DFT results

an antiparallel bilayer of SnSe2 sliding from AbC AcB to AbC BaC stacking, under a vertical pressure of 8 GPa, sites lettered from the bottom, anions in capitals by DFT (LDA) (remark: not checked against measurements) -> lattice constant (fixed at the lone layer's) 3.771 Å, change in the electrostatic potential step (vacuum above minus below) -162.6 mV, switchable 2D polarization (half the magnitude of the change in the vertical dipole per area) 0.720 pC/m, sliding barrier 97.98 meV per unit cell, sliding barrier per area 7.955 meV/Å², peak interlayer shear stress 1842 MPa
amorphous oxide of Ga and Zn in the atomic ratio 1:2, O atom (bonded to 1 Ga and 3 Zn at 1.93 to 2.02 Å), defect-free, quenched sample 1 by DFT (r2SCAN) (remark: such values missed their lab check; a learned potential made the glass) -> quadrupole coupling C_Q of ¹⁷O 1.46 MHz, field-gradient asymmetry η 0.59
a free-standing (-101) film of 8 cation layers cut from monoclinic (P21/c) Hf0.5Zr0.5O2, Hf and Zr in alternate planes, at +3% biaxial strain, bare by HSE06 on r2SCAN+rVV10 geometries (remark: not checked against measurements; the k-mesh can miss a band edge) -> electron affinity (from the bulk band edge, mean of both faces) 1.74 eV
hydroxyl-terminated wurtzite ZnO(0001) with bridging OH at a surface density of 5.6 nm⁻², Zn atom (in C2H5O3Zn; bonded to O, and to 2 O of the surface) of the adsorbed product of the step O-ZnEt* + O3 → O-Zn(OOOEt)* (earlier: ZnEt2 binds at O-H and loses Et as C2H6), coverage 0.92 per nm² by PBEsol ΔSCF on r2SCAN+rVV10 geometries (remark: its lab check passed, but had no case like this; the slab has an unscreened polarization field; the slab's own field lowers the top's lines by roughly 0.2 eV against the substrate's; the product may have lower forms) -> core-level Zn 2p3/2 binding-energy shift (relative to the substrate's own line) 0.82 eV
H interstitial in amorphous Ga-Zn-O (Ga:Zn = 2:1), mean over samples, Fermi level at the conduction band minimum, against ½H2 by DD-PBE0 (remark: a learned potential made the glass; not checked against measurements) -> formation energy at the most stable site (charge +1) 0.18 eV, formation energy at the most stable site (charge -1, counting only the hydride at -1) -0.51 eV
gas-phase reaction Ru(tmm)(CO)2 + SiH(OSiH3)3 → RuH(Si(OSiH3)3)(tmm)(CO)2, second reactant: a molecular model of a hydride; surface modeled: silica; tmm: trimethylenemethane by r2SCAN-D4//ωB97X-D3(BJ) (remark: not checked against measurements; a species has a lower, rearranged form; the bond is only partly broken in the product) -> reaction enthalpy at 298 K -123.5 kJ/mol
HfO2, tetragonal, S.G. P42/nmc, 6.25% of cation sites occupied by Si, clamped to the polar phase's (111) plane at +2% biaxial strain, in its own lowest orientation, one quasi-random Hf30Si2O64 cell by DFT (r2SCAN) (remark: not checked against measurements; the tetragonal cell is distorted, and is tetragonal only on average) -> mean optical permittivity 4.58
CO2 on fluorinated α-Al2O3(0001) with 15.3 bridging F/nm², coverage 0.73 per nm², intact by r2SCAN+rVV10 (remark: not checked against measurements) -> adsorption energy (negative if bound) -0.18 eV
amorphous In-Ga-Zn oxide (In:Ga:Zn = 2:1:3), O atom (bonded to 1 In, 1 Ga and 2 Zn; 3.43 Å from the defect) at interstitial H (charge -1; as a hydroxyl; nearest metals In at 2.5 Å, Zn at 2.7 Å, In at 2.8 Å, In at 2.8 Å and In at 3.1 Å) by DFT (r2SCAN) (remark: not checked against measurements; a learned potential made the glass; it may ionize in a larger cell; metals trap two of the electrons, and in HSE06 such forms are almost never as stable as charge +1; includes a lasting rearrangement of the glass; without the cell's charged background, about 0.2 eV higher per unit of positive charge; with the core hole its sign may differ) -> initial-state O 1s binding-energy shift (relative to its element's mean in the defect-free film) 0.20 eV, initial-state O 1s binding-energy shift (relative to the same atom without the defect) 0.29 eV
NH3* + F* → NH2* + HF* over Mo(110) at an F precoverage of 7.1 per nm², 1.12 nm² cell by r2SCAN+rVV10//rev-vdW-DF2 (remark: the same calculation in rev-vdW-DF2 missed its lab check on clean surfaces' barriers; the layer rearranges into a higher form than its reference, and a lower one may exist; an adsorbed state may be short-lived) -> reverse activation barrier from the separately adsorbed products 0.16 eV
hydroxylated m-HfO2(-111) (2.3 terminal OH and 2.3 μ-OH per nm²), band of the O-H stretch of hydrogen-bonded OH bonded to two Hf (one mode per cell) at the reacting site after the step O-H* + SiMe3(NMe2) → O-SiMe3* + HNMe2, 1.3 nm² cell by r2SCAN+rVV10 (remark: the product may have lower forms) -> mean length of the stretching bonds 0.990 Å, Cartesian force constant between the bond's two atoms (along the bond) 36.9 eV/Å², hydrogen-bond length from H to O 1.81 Å
4H-SiC [P63mc], As–O complex (As_Si–O_i), in its lowest form at each charge by DFT (r2SCAN) (remark: not checked against measurements) -> transition level above valence band (+1/-1) 1.69 eV, pressure coefficient of the transition level's height above the valence band (+1/-1) -1 meV/GPa, pressure coefficient of the transition level's depth below the conduction band (+1/-1) 3 meV/GPa
the gas-phase dissociation Hacnac → acnac + H, parent molecule: 4-methylamino-3-penten-2-one, acnac: the neutral radical of the 4-methylamino-3-penten-2-onato ligand by B2GP-PLYP-D3(BJ)//ωB97X-D3(BJ) (remark: not checked against measurements) -> bond dissociation energy at 0 K 4.12 eV
the reaction CH3CH2CH2C* → CH2CH2CH2C* + H* on Ir(111) by harmonic transition-state theory on rev-vdW-DF2 (remark: this method missed its lab check on barriers) -> log10 of the forward rate constant in s⁻¹ (200 °C) 6.1, log10 of the forward rate constant in s⁻¹ (300 °C) 7.1, log10 of the forward rate constant in s⁻¹ (400 °C) 7.8, log10 of the backward rate constant in s⁻¹ (300 °C, per site at unit coverages) 6.9
Cu2O(100) with 5.6 bridging OH per nm² (a model of copper's native oxide), carrying the product of O-H* + MoCl5 → O-MoCl4* + HCl, H2 adsorbed, 1.43 nm² cell by r2SCAN+rVV10 (remark: not checked against measurements) -> molecular adsorption energy (negative if bound) -0.13 eV
Ge [Fd-3m], shear displacement of 1/6[11-2] across the (111) slip plane, in the glide set, beside an intrinsic fault, as in twinning by LDA on r2SCAN geometries (remark: not checked against measurements) -> unstable stacking fault energy (relaxed only along the normal, relative to the perfect crystal) 1569 mJ/m², fault energy after the whole slip (relaxed only along the normal, relative to the perfect crystal) 65.0 mJ/m²
(110) face of silicon capped with hydrogen atoms, reaction GaCl3(g) + H* → GaCl2* + HCl(g) (exchange with a surface group; the two bonds swap partners) at a surface Si atom, 1.25 nm² cell by rev-vdW-DF2//r2SCAN+rVV10 (remark: not checked against measurements; other bonds change too) -> reaction energy (from the separated reactants to the separated products) 0.19 eV, reaction energy (from the separated reactants to the adsorbed products, before desorption) -0.01 eV, desorption energy of the gaseous product 0.21 eV
methyl-terminated OSG (SiCOH) with Me/Si ≈ 0.33 (Si30C10O55H30 cell), reaction Si-O + H2 → Si-H + H-O of one molecule with one Si-O bond, at one 1.62 Å bond picked for a low transition state, with the attacked Si bonded to 4 O, and the leaving O to 2 Si at an angle of 122° to the bond by transition-state theory on r2SCAN+rVV10 (remark: not checked against measurements; the glass is a bond-switching model; may be several orders of magnitude too high; no tunnelling or back reaction) -> log10 of the rate constant in s⁻¹ (once the molecule is beside the bond, 25 °C) -28.3, log10 of the rate per bond in s⁻¹ (in equilibrium with the gas at 1 bar, 25 °C) -29.9
monoclinic Ga2O3, P dopant on an O site (PO), threefold (two tetrahedral Ga neighbors) O site, charge -1, P relaxed off the site, no free-carrier scattering, 1e20 defects/cm³ by PBEsol (partly with r2SCAN force constants) + T-matrix and Boltzmann transport (remark: the same calculation in r2SCAN missed its lab check on dopants that give free carriers) -> mean phonon-defect scattering rate from the mass change alone (1.5 THz) 0.020 ns⁻¹, mean phonon-defect scattering rate from the mass change alone (2 THz) 0.079 ns⁻¹, mean phonon-defect scattering rate from the mass change alone (3 THz) 0.53 ns⁻¹, mean phonon-defect scattering rate from the mass change alone (4 THz) 2.2 ns⁻¹, mean phonon-defect scattering rate from the mass change alone (6 THz) 15 ns⁻¹
amorphous In-Ga-Zn oxide (In:Ga:Zn = 2:1:1), In atom (bonded to 5 O at 2.07 to 2.19 Å), defect-free, quenched sample 5 by LAK on r2SCAN geometries (remark: such values missed their lab check, which had only other elements; a learned potential made the glass; the sign means little, as η is near 1) -> quadrupole coupling C_Q of ¹¹⁵In -202 MHz
H2SO4-mediated In–As bond scission in the InAs model cluster In(OH)2(H2O)-AsH2 in water, 3 further explicit waters, etchant at 1 mol/L, its parts already together, a path on which the metal first binds the new group by ωB97M-V/SMD//B3LYP-D4 (remark: this method missed its lab check; no saddle was found, so a constrained structure stands in for it; includes the metal's uptake of water; the metal may hold too few waters) -> electronic energy of the fourth transition state relative to the separated reactants (In-As breaks) -72.9 kJ/mol
hydrogen adatom on free-standing single-layer 1T-SnS2 by hybrid DFT (HSE06) (remark: such values missed their lab check) -> transition level above valence band (+1/0) 1.95 eV, transition level below conduction band (+1/0) 0.58 eV, transition level relative to the vacuum level (+1/0) -5.50 eV, transition level above valence band (0/-1) 2.42 eV, transition level below conduction band (0/-1) 0.11 eV, transition level relative to the vacuum level (0/-1) -5.03 eV
gas-phase BI2 fragmenting into BI and atomic iodine by PBE0-D3(BJ)//ωB97X-D3(BJ) (remark: not checked against measurements) -> bond dissociation energy at 0 K 2.47 eV
amorphous oxide of In and Ga in the atomic ratio 1:5, In atom (neighbours O at 2.09, 2.10, 2.18, 2.26 and 2.28 Å; nearest metal Ga at 2.92 Å; 2.17 Å from the defect) at an O vacancy (charge +1; the missing O was bonded to 1 In and 2 Ga; nearest metals Ga at 1.9 Å, In at 2.2 Å, Ga at 2.4 Å, Ga at 3.4 Å and Ga at 3.7 Å) by DFT (r2SCAN) (remark: a learned potential made the glass; this form is never the stable one in HSE06) -> net s spin on the atom (in its PAW sphere) 0.026 electrons, net p spin on the atom (in its PAW sphere) 0.020 electrons, net d spin on the atom (in its PAW sphere) 0.006 electrons
dissociation step *CHNH → *CH + *NH on the (0001) facet of Ru by rev-vdW-DF2 -> C-N distance in the transition state (breaking bond) 1.80 Å, magnitude of the transition state's imaginary frequency (rigid slab) 453 cm-1, net Bader charge on the adsorbate in the transition state -0.83 e, zero-point correction to the forward barrier -0.09 eV
gas-phase reaction Zr(MeCp)2Me(OMe) → Zr(MeCp)2Me + OMe by ωB97M-V//PBE0-D3(BJ) (remark: not checked against measurements) -> bond dissociation enthalpy at 298 K 421.3 kJ/mol, Gibbs energy of reaction at 298 K and 1 bar 366 kJ/mol, Gibbs energy of reaction at 500 K and 1 bar 328 kJ/mol, Gibbs energy of reaction at 700 K and 1 bar 290 kJ/mol
dissociative electron ionisation of an isolated GaCl molecule into Ga⁺, neutral Cl and 2 outgoing electrons by CCSD(T)//ωB97X-D3(BJ) (remark: not checked against measurements) -> thermochemical threshold energy at 0 K 10.69 eV
elementary step CH3OH* → CH2OH* + H* on Cl-covered Rh(111) with 6.0 preadsorbed Cl atoms per nm², 1.01 nm² cell by harmonic transition-state theory on r2SCAN+rVV10//rev-vdW-DF2 (remark: the same calculation in rev-vdW-DF2 missed its lab check on clean surfaces' barriers; the slab's lower magnetic state isn't used) -> log10 of the forward rate constant in s⁻¹ (200 °C) 5.1, log10 of the forward rate constant in s⁻¹ (300 °C) 6.3, log10 of the forward rate constant in s⁻¹ (400 °C) 7.2, log10 of the backward rate constant in s⁻¹ (300 °C, per site at unit coverages) 7.5
near-interface oxygen vacancy in a-HfO2/a-InGa3Zn2O8, 1.0 Å into the amorphous HfO2 from interface 1, total charge 0, reaction: the O vacancy + H2 → 2 H on its cations by HISS (remark: one path at one site in one model; the H2 is bound to the site; an end point may not be fully relaxed; the path dips below its end; the reactants have a lower arrangement; not checked against measurements) -> reaction energy (final less initial state) -1.64 eV
freestanding (101)-oriented nonpolar Pbcn ZrO2 thin film with a thickness of 8 cation layers, indexed on a 5.0 × 5.6 × 5.2 Å cell, bare by one-shot HSE06 on r2SCAN+rVV10 orbitals and geometries (remark: not checked against measurements; the Pbcn crystal isn't quite a minimum; the film left that phase as it relaxed, and what it became depends on the search) -> excess energy per surface area (mean of both faces, relative to the crystal) 1.095 J/m², energy relative to the bulk monoclinic (P21/c) phase 454.9 meV per cation
methylated amorphous SiO2 as a model for SiOCH, with 2.8 Si–CH3 nm⁻² and 1.4 OH nm⁻², reaction O-H* + RuO4 → O-RuO3(OH)*, 1.45 nm² cell by rev-vdW-DF2//r2SCAN+rVV10 (remark: r2SCAN+rVV10 missed its lab check on barriers; one patch of a glass that a learned potential made; the slab may have a lower form) -> transition-state energy (relative to the separated reactants) 0.83 eV
interstitial Ir solute atom in hydrogen-containing amorphous silicon nitride (SiN:H, 20% H), charge -1, Fermi level at mid-gap, mean over cells' lowest sites by HSE06 on r2SCAN geometries (remark: not checked against measurements; the glass is a bond-switching model) -> solution energy (against a free Ir atom) -5.28 eV